Simulation summary

Formula  Symmetry  Method  Average Bader volume per Sr atom [Å³]  Average Bader volume per Mg atom [Å³]  Average Bader volume per Te atom [Å³]  Average Bader volume per O atom [Å³]
Sr2MgTeO6  C2/m  r²SCAN  15.8  4.5  8.0  13.4